Calculated properties

Compound	Space group	System	Method	Remark	Result
MgZn2S3	Cmc21	(100) surface, ZnS termination above MgS, from the bulk band edges	DFT (r2SCAN)	-	electron affinity 3.41 eV
BaSb2O6	P-31m	Sb-site Si	r²SCAN with HSE06 band edges	further charges may be stable	number of unpaired electrons (q = +1) 2; number of unpaired electrons (q = 0) 1; number of unpaired electrons (q = -1) 0.00
AgAlGe2O6	C2/c	(110) surface, a half layer of O termination above a half layer of O and Ag, from the bulk band edges	DFT (r2SCAN)	-	electron affinity 5.84 eV
La2PdAs2	P63/mmc	(10-10) surface, ending in As (out of La2As) over 2 La (out of La2As) and Pd2As2	r²SCAN+rVV10	-	surface energy per unit area 1.30 J/m2